Task: estimate the DFT (r2SCAN) result for tetragonal ordered CuGa0.75Al0.25Se2 (P-4).
Answer: magnetization M 0.00 μB per atom

Q: What does rev-vdW-DF2 give for AgMoOF5 (P-1)?
A: The magnetization M is 0.00 μB per atom.